Computed values

PET-OMAD-S (machine-learned potential) gives BrC4IK2N4 [C2/m] (remark: doubtful: the cell and its end members may not have kept one structure) an excess enthalpy over a mechanical mixture of C2/m KC2N2I and C2/m KC2N2Br of 0.441 meV per atom.